First-principles data

monoclinic potassium hexachlorostannate(IV) in P21/c by r²SCAN+rVV10 → me* along b 0.68 mₑ, electron effective mass perpendicular to the ab plane 0.69 mₑ, effective electron mass in the a direction 0.79 mₑ
tetragonal CuC8H16S4I in I4 by r²SCAN+rVV10 → average Bader volume per Cu atom 14.0 Å³, average Bader volume per C atom 8.8 Å³, average Bader volume per H atom 6.1 Å³, average Bader volume per S atom 22.5 Å³, average Bader volume per I atom 46.7 Å³
CuAu-ordered In0.5Al0.5As in P-4m2 by r²SCAN+rVV10 → band gap pressure coefficient 96.5 meV/GPa, calculated hydrostatic deformation potential of the gap (dE_g/dlnV) -6.62 eV, calculated direct-gap volume deformation potential aV -6.62 eV, K 68.6 GPa
AcCuSbH in P3m1 by r2SCAN → average Ac Bader charge 1.82 e, average Cu Bader charge -0.12 e, average Sb Bader charge -1.13 e, average H Bader charge -0.57 e